formula & system & method & remark & areal density of contacts from the film's O to the electrode's Al [per nm²] & shortest length of contacts from the film's O to the electrode's Al [Å] & mean length of contacts from the film's O to the electrode's Al [Å] & areal density of contacts from the film's O to the electrode's Ru [per nm²] & shortest length of contacts from the film's O to the electrode's Ru [Å] & mean length of contacts from the film's O to the electrode's Ru [Å] \\
\hline
RuAl(110)/Pca2_1-Hf$_{0.5}$Zr$_{0.5}$O$_{2}$(001)/RuAl(110) heterostructure under short-circuit boundary conditions & 8 cation planes thick, ordered alloy, CsCl-type RuAl strained to fit the film, abrupt single-domain model, polarization counted from cubic fluorite, with 1/2 N added for each outermost cation at its top interface, polarized away from the top interface, at the interface that the polarization points toward & r2SCAN+rVV10 & not checked against measurements; the film reconstructed here & 5.0 & 1.83 & 1.91 & 7.6 & 2.16 & 2.32 \\